First-principles data

reaction Rh(EtCp)(cod)* + O* → Rh(cyclo[C(CHCH3)CHCHCHCH])(cod)* + OH* on Rh(211), cod: 1,5-cyclooctadiene
functional: RPBE//rev-vdW-DF2
remark: an adsorbate's ring lies on the surface, and has nearly left its metal; the barrier may be far too high, as the path may not begin at the reactant's lowest pose
reaction barrier referenced to the separately adsorbed reactants: 1.80 eV

reaction Ir(EtCp)(cod)* + O* → Ir(EtCp)* + cyclo[CH(O)CH2CH2CHCHCH2CH2CH]* on Ir(211), cod: 1,5-cyclooctadiene
functional: r2SCAN+rVV10//rev-vdW-DF2
remark: the same calculation in rev-vdW-DF2 missed its lab check; an adsorbate's ring lies on the surface, and has nearly left its metal; the barrier may be far too high, as the path may not begin at the reactant's lowest pose; only an estimate, as no saddle converged
reaction barrier referenced to the separately adsorbed reactants: 2.92 eV

reaction Ti(N(CH3)2)4* + H* → Ti(N(CH3)2)3* + HN(CH3)2* on Si-terminated C54-TiSi2(111) precovered with 13.2 H per nm², surface cell area 1.82 nm²
functional: r2SCAN+rVV10//rev-vdW-DF2
remark: the same calculation in rev-vdW-DF2 missed its lab check on clean surfaces' barriers; the surface itself rearranges; the layer rearranges into a lower form than its reference; the layer has a lower arrangement that the search missed; the search may have missed a lower arrangement of the layer; may include a further rebuilding of the surface
reaction barrier referenced to the separately adsorbed reactants: 1.92 eV